Calculated properties

| crystal | system | functional | remark | result |
|---|---|---|---|---|
| GaMe3 adsorbed on Ge(100)-(2×1), with one SH and one H on each dimer, and every SH on the same side of the row | coverage 0.78 per nm², reacted: split into GaC2H7S (with SH from the surface, unbound) and CH3 (on Ge), 1 Ga-C bond opened | r2SCAN+rVV10 | not checked against measurements; other products may be lower | reactive adsorption energy from the gas (negative if exothermic) -0.99 eV |
| Sb<sub>2</sub>Te<sub>3</sub> | Te PKA, tetradymite structure, primary knock-on atom coordinated by 3 Sb, 140-atom simulation cell at 0 K with the r2SCAN+rVV10 lattice, Miller-Bravais recoil direction [0.09 0.91 -1 0.08], 16° from the nearest bond direction, straight-line path passing 0.8 Å from the Sb atom 2.9 Å ahead, single 17.2 eV recoil event | r2SCAN molecular dynamics | - | potential energy over the perfect crystal's (at 80.04 fs) 7.13 eV; potential energy over the perfect crystal's (at 117.18 fs) 8.76 eV; potential energy over the perfect crystal's (at 177.42 fs) 8.10 eV; potential energy over the perfect crystal's (at 265.59 fs) 9.55 eV; potential energy over the perfect crystal's (at 393.09 fs) 7.69 eV; potential energy over the perfect crystal's (at 588.09 fs) 6.34 eV |